DFT results

Compound & Symmetry & System & Method & Remark & Result \\
\hline
Co2IrNi3W2 & Pm & - & DFT (r2SCAN) & doubtful: the cells may be in different spin or electronic states, so their differences needn't come from the stated change & electronic density of states near the Fermi level (within about 0.4 eV) 0.794 states/eV per atom; E_mix (ref. WIr2Co and WNi2Co, both Ama2) 10.22 meV per atom \\
ZnAu3Y3Mg2 & Cm & neutral gold vacancy (V_{Au}) (next to 2 Mg, 6 Y and 1 Zn), 27-site supercell, all Δμ = 0 relative to the elemental phases & r2SCAN-L & doubtful: it includes the strain energy of another functional's geometry & formation energy 2.46 eV \\